r²SCAN+rVV10 run on H1 Li1 S1 [Ama2] finished: volumetric mass density = 1.44 g/cc, energy above the convex hull of competing phases = -27 meV per atom, cohesive energy per atom = 3.21 eV per atom; vs experimental value: H1 Li1 S1 (P42/mmc): density 1.38 g/cm³
r²SCAN+rVV10 run on Cs2LiAgCl6 [I4/mmm] finished: average volume per atom = 27.1 Å³/atom
r²SCAN+U run on Co1 Li2 O4 Si1 [Pc] finished: average volume per atom = 10.3 Å³/atom
DFT (r2SCAN) run on As2 Ba2 Ca2 O1 [I4/mmm] finished: E_form = -1.97 eV per atom
r²SCAN+rVV10 run on Cu1 Ge2 O6 Sr1 [C2/c] finished: average volume per atom = 12.4 Å³/atom
r²SCAN+rVV10 run on Pd3Te4 [R-3m] finished: volumetric mass density = 8.39 g/cc, energy above the convex hull of competing phases = 50 meV per atom, cohesive energy per atom = 3.65 eV per atom, Fermi-level density of states = 0.50 per eV per atom
hybrid DFT (HSE06) run on Cd1 Hg4 O5 [C2] finished: theoretical E_g = 2.23 eV
r²SCAN with spin-orbit coupling run on BiTeBr [P3m1] finished: valence-band-edge spin splitting calculated with r²SCAN = 149 meV, α_R (VBM, r2SCAN) = 2.19 eV Å, proportion of spin along one axis at the top of the valence band (r2SCAN meta-GGA) = 50 %, overall single-axis fraction of the VBM spin texture (r2SCAN) = 50 %, CB-edge spin splitting Δ_c from r2SCAN = 142 meV